{"formula": "Ag2Ir2CaBa3N2", "sg": "Fmmm, #69", "xc": "LAK", "remark": "doubtful: it includes the strain energy of another functional's geometry", "formation energy [eV/atom]": -0.53}
{"formula": "AlZr3CN", "sg": "P-3m1, #164", "xc": "SCAN+rVV10", "remark": "doubtful: it includes the strain energy of another functional's geometry", "formation energy [eV/atom]": -1.20}
{"formula": "InGe2NbO8", "sg": "I-4m2", "xc": "DFT-LDA", "formation energy [eV/atom]": -2.18}
{"formula": "Y6In2O", "sg": "Fm-3m", "xc": "DFT-LDA", "formation energy [eV/atom]": -1.06}